r²SCAN predicts that InIrZr2 [P4/mmm] has a mean interband ε″ (800–2500 nm) of 33.
r2SCAN+U+rVV10 gives VTl2BrCl5 [Imm2] a mean atomic volume of 26 Å³ per atom.
r²SCAN gives Ga2V2Ti [P4/mbm] an electric field gradient V_zz at Ti of 0.70 ×10²¹ V/m², an EFG asymmetry parameter η at the Ti site of 0.00, a magnitude of the Ti quadrupole coupling constant of 4.18 MHz, a highest ν_NQR(Ti) of 0.896 MHz, an electric field gradient V_zz at V of -1.82 ×10²¹ V/m² and an EFG asymmetry parameter η at the V site of 0.32.
r²SCAN gives NiCu2SiS4 [Fmm2] a ratio of bulk to shear moduli (K/G) of 2.36, a compressional wave velocity of 5.79 km s⁻¹, a transverse wave speed c_T of 3.01 km s⁻¹, an average sound velocity of 3.37 km s⁻¹, a θ_Debye of 387 K and a minimum lattice thermal conductivity of 0.98 W/m-K.
r²SCAN predicts that InZnCu2S4 [I-42m] has a mean atomic volume of 20 Å³ per atom.
r2SCAN+rVV10 gives SrK2Cl4 [Pbam] a calculated E_g^dir of 5.73 eV.
r²SCAN gives AgPd9V2 [P4/mmm] a mean Bader charge on vanadium atoms of 1.30 e, a mean Bader charge on palladium atoms of -0.30 e and a mean Bader charge on silver atoms of 0.11 e.
r²SCAN predicts that CrMo2W3 [Cmmm] has a distance between the nearest tungsten and chromium atoms of 2.64 Å and a distance between the nearest tungsten and molybdenum atoms of 2.68 Å.
r²SCAN gives CuNiMg2 [Fm-3m] a R(450 nm) of 68 %, a R(550 nm) of 67 %, a R(633 nm) of 58 % and a R(650 nm) of 57 %.
r²SCAN gives V8C7 [P4_332] (remark: metallic, and in good metals electrons carry most of the heat) a ratio of bulk to shear moduli (K/G) of 1.38, a compressional wave velocity of 9.49 km s⁻¹, a transverse wave speed c_T of 5.76 km s⁻¹, an average sound velocity of 6.37 km s⁻¹, a θ_Debye of 894 K and a minimum lattice thermal conductivity of 2.6 W/m-K.
HSE gives AlFeH3 [Cmcm] a calculated E_g^dir of 1.20 eV and a calculated electronic band gap E_g with SOC included of 1.18 eV.
r²SCAN gives BaRh3Si6 [Cmcm] a mean Bader charge on barium atoms of 1.21 e, a mean Bader charge on rhodium atoms of -1.17 e and a mean Bader charge on silicon atoms of 0.38 e.
r²SCAN gives Sn3IrRh2Mg3 [P-62m] a distance between the nearest magnesium and iridium atoms of 2.65 Å, a distance between the nearest magnesium and rhodium atoms of 2.73 Å and a distance between the nearest iridium and tin atoms of 2.80 Å.
r²SCAN gives CaPd6In6 [Immm] a calculated VBM–CBM gap of 0.0 eV.
HSE gives Pa2LiKS6 [R3] a calculated VBM–CBM gap of 2.5 eV.
r²SCAN predicts that Au2Sc5 [Ibam] has a calculated electronic band gap E_g with SOC included of 0.00 eV.
r²SCAN predicts that PtY6S5 [C2/m] has a mean atomic volume of 22 Å³ per atom.
r²SCAN gives Y3Pt3Al8 [C2/m] a DOS(E_F) (with SOC) of 0.32 per eV per atom and an E_coh with spin-orbit coupling of 4.94 eV per atom.
r2SCAN+rVV10 gives La2NiRhBi4 [P-4m2] a mean atomic volume of 26 Å³ per atom.
r²SCAN predicts that NaGdRe4O16·4H2O [P-4n2] has a magnitude of the Gd quadrupole coupling constant of 296 MHz, a highest ν_NQR(Gd) of 157 MHz, an electric field gradient V_zz at Re of 8.51 ×10²¹ V/m², an EFG asymmetry parameter η at the Re site of 0.15, a magnitude of the Re quadrupole coupling constant of 399 MHz and a highest ν_NQR(Re) of 119 MHz.
r²SCAN gives Os2NaK3O8 [P-3m1] a mean atomic spin moment of osmium including its induced spin density of 2 Bohr magnetons.
r²SCAN predicts that LaCa2 [Cmcm] has an electric field gradient V_zz at La of -6.64 ×10²¹ V/m², an EFG asymmetry parameter η at the La site of 0.57, a magnitude of the La quadrupole coupling constant of 33.1 MHz and a highest ν_NQR(La) of 6.84 MHz.
r2SCAN+rVV10 gives ZrSnSe3 [Pnma] an elastic tensor component C44 of 13.4 GPa, an elastic tensor component C55 of 16.3 GPa and an elastic tensor component C66 of 27.4 GPa.
r2SCAN+rVV10 predicts that RbUBr6 [R-3] has a barycentre of the filled part of the Br 4p band referenced to the valence band edge E_v of -1.72 eV.